According to M11-L, Mg3Hg3S4Se2 [P3m1] has an effective mass of electrons of 0.19 m_e.